Computed values

formula	space group	case	method	remark	result
Fe2Co5RuGa8	I4/mmm	-	r2SCAN meta-GGA	-	density of states within about 0.4 eV of the Fermi energy 0.479 states/eV per atom; largest atomic spin magnetic moment 2.693 Bohr magnetons; energy relative to the composition-weighted average of FeCo3Ga4 and FeRu3Ga4 in their P4/mmm forms 3.433 meV atom⁻¹
MgRuCoSi	No. 216	-	DFT-LDA	-	density of states within about 0.4 eV of the Fermi energy 0.651 states/eV per atom
Y4IrSi7	No. 63	dopants on mutually distant sites	OFR2	doubtful	density of states within about 0.4 eV of the Fermi energy 0.350 states/eV per atom
V2Al3	No. 83	In dopant on an Al site (next to 6 Al and 6 V), 1 in every 18 substituted	r2SCAN+rVV10+SOC	-	density of states within about 0.4 eV of the Fermi energy 0.645 states/eV per atom
Y3IrPd2Al3	No. 157	-	optB86b-vdW	-	density of states within about 0.4 eV of the Fermi energy 0.702 states/eV per atom
CrRhNi2	No. 22	neutral vacancy on the Ni sublattice (site 2 of 2), supercell size: 32 atoms	r2SCAN+rVV10	doubtful	density of states within about 0.4 eV of the Fermi energy 1.131 states/eV per atom; spin polarization around the Fermi energy -1.22 %; total spin moment per cell 0.854 Bohr magnetons; largest atomic spin magnetic moment 2.625 Bohr magnetons
BaLaTe2	No. 160	Eu dopant on a Ba site, 1 in every 7 substituted	DFT (PBEsol)	-	density of states within about 0.4 eV of the Fermi energy 0.656 states/eV per atom; spin polarization around the Fermi energy 17.42 %; total spin moment per cell 7.42 Bohr magnetons; largest atomic spin magnetic moment 6.929 Bohr magnetons
Ni5InP	No. 123	-	r2SCAN+SOC	doubtful: the average over energy may be far from the value at the Fermi level itself, and can even change the other way	density of states within about 0.4 eV of the Fermi energy 0.388 states/eV per atom
GdPdCd	P-62m	Y substituting for Gd, 11.1% Y	DFT (PBEsol)	-	density of states within about 0.4 eV of the Fermi energy 0.952 states/eV per atom; spin polarization around the Fermi energy -27.25 %; total spin moment per cell 57.34 Bohr magnetons; largest atomic spin magnetic moment 7.019 Bohr magnetons
GeSi7	No. 166	Sb dopant on a Si site (next to 6 Si), 1 in every 28 substituted	HSE06 hybrid DFT	-	density of states within about 0.4 eV of the Fermi energy 0.366 states/eV per atom
TiPtAg	No. 10	-	DFT-LDA	-	density of states within about 0.4 eV of the Fermi energy 1.159 states/eV per atom; spin polarization around the Fermi energy 8.00 %; largest atomic spin magnetic moment 0.372 Bohr magnetons
Ni5InTe	No. 123	Se dopant on a Te site, 1 in every 4 substituted	r2SCAN+SOC	-	density of states within about 0.4 eV of the Fermi energy 0.594 states/eV per atom
Ta8Nb2C7S	No. 12	pair in the middle configuration	HSE06 hybrid DFT	-	density of states within about 0.4 eV of the Fermi energy 0.285 states/eV per atom
InAl5	No. 123	neutral In antisite on the Al site (site 3 of 3), supercell size: 54 atoms	DFT (PBEsol)	doubtful	density of states within about 0.4 eV of the Fermi energy 0.398 states/eV per atom
Hf3Cu2Zn3	No. 189	neutral Xe at an interstitial site, supercell size: 24 atoms	HSE06 hybrid DFT	-	density of states within about 0.4 eV of the Fermi energy 0.438 states/eV per atom
WMoCu2Al8	No. 149	neutral B at an interstitial site, supercell size: 36 atoms	r2SCAN+SOC	-	density of states within about 0.4 eV of the Fermi energy 0.457 states/eV per atom
NiCuSn2	No. 51	Zn dopant on a Ni site, 1 in every 8 substituted	r2SCAN meta-GGA	-	density of states within about 0.4 eV of the Fermi energy 0.443 states/eV per atom
TaPt2SeS4Te	Cm	-	vdW-DF3-opt1	-	density of states within about 0.4 eV of the Fermi energy 0.284 states/eV per atom
LaRu4B4	No. 86	Ce dopant on a La site, 1 in every 4 substituted	HSE06 hybrid DFT	-	density of states within about 0.4 eV of the Fermi energy 0.369 states/eV per atom
C15 NbCo2	-	Bi dopant on a Nb site, 1 in every 8 substituted	OFR2	-	density of states within about 0.4 eV of the Fermi energy 1.421 states/eV per atom
ZrTe3	No. 11	Ti dopant on a Zr site, 1 in every 8 substituted	optB86b-vdW	-	density of states within about 0.4 eV of the Fermi energy 0.316 states/eV per atom
AuSnSb	No. 198	Ge dopant on a Sb site, 1 in every 8 substituted	DFT (PBEsol)	-	density of states within about 0.4 eV of the Fermi energy 0.412 states/eV per atom
Zr6CO	No. 155	-	GAM	-	density of states within about 0.4 eV of the Fermi energy 0.747 states/eV per atom
YIrPtSi2	No. 129	-	TASK	-	density of states within about 0.4 eV of the Fermi energy 0.263 states/eV per atom